Calculations on the W-V compound WV4 (space group P-1, triclinic) with HSE06 yield an electronic DOS in a window of about ±0.4 eV centered on the Fermi energy of 0.986 states/eV per atom. With r2SCAN, we obtain for Mg2LaAs2 (magnesium lanthanum arsenide) (space group P-3m1, trigonal) a mean atomic volume of 24 Å^3/atom. With PBEsol, we obtain for AuLaO2 (gold lanthanum oxide) (space group R-3m, rhombohedral) (in the unit cell of AgLaO2) a lowest zone-center optical phonon frequency (negative if imaginary) of 84.27 cm⁻¹, an ε_∞ (isotropic average) of 5.261, a long-wavelength refractive index n_∞ averaged over polarisation directions of 2.294 and a birefringence n_∥ − n_⊥ relative to the optic axis of -0.020. With TPSS, we obtain for HfZr4VN6 (hafnium zirconium vanadium nitride) (space group P3m1, trigonal) (remark: not the ground state; doubtful) an electronic DOS in a window of about ±0.4 eV centered on the Fermi energy of 0.455 states/eV per atom. With r2SCAN, we obtain for the Ta-Nb-W-Mo compound TaNbW8Mo2 (space group Cm, monoclinic) a ρ of 16.60 g/cm³, an average distance from each atom to its closest neighbor of 2.734 angstrom, a unit cell dimension a of 6.361 angstrom, a b-axis lattice constant of 9.038 angstrom, a unit-cell edge length c of 6.923 angstrom and a conventional-cell β of 103.3 °. Calculations on NiAuTe (nickel gold telluride) (space group F-43m, cubic) with r2SCAN yield a formation energy from the elements of 0.0 eV atom⁻¹. With HSE06, we obtain for the Zr-Ag-Zn compound ZrAgZn4 (space group F-43m, cubic) a lowest zone-center optical phonon frequency (negative if imaginary) of 72.61 cm⁻¹. Calculations on RbLiCd3O4 (space group Cm) (+1% uniaxial strain along [010]) with HSE06 yield a calculated minimum direct band gap of 2.081 eV, an E(ε) − E(0) of 0.363 meV/atom and an axial stress under uniaxial loading (tensile positive) of 0.731 GPa. Calculations on GaAl2BN4 (space group I-42m, tetragonal) with r2SCAN yield a directionally averaged hole effective mass (harmonic mean) of 0.613 m_e. With GW (G₀W₀@PBE), we obtain for CdP2 (space group Pna21) (-1.5% uniaxial strain along [010], other dimensions held) a calculated energy band gap of 2.0 eV. In the lab, unstrained CdP2 (phase not stated) shows a band gap of 1.93 eV (approximate). Calculations on SnZn4Se5 (tin zinc selenide) (space group I-4, tetragonal) with LDA yield a mean atomic volume of 24 Å^3/atom. With r2SCAN, we obtain for SrCaC2O6 (space group R-3) an electron effective mass of 1.62 m_e. Calculations on RbLiZn3O4 (space group Cm) with SevenNet-l3i5+D3(BJ) (machine-learned potential) yield a B_0 of 85 GPa. With MS1, we obtain for LaPtGe (lanthanum platinum germanide) (space group P63/mmc, hexagonal) (remark: doubtful: it includes the strain energy of another functional's geometry) a formation energy from the elements of -1.1 eV atom⁻¹. Calculations on Nb2Ni2GeSi (space group P4mm) with PBEsol yield a B_0 of 211 GPa. Calculations on Sr2ZnS2F2 (space group P-4m2, tetragonal) with HSE06 yield a calculated energy band gap of 3.7 eV.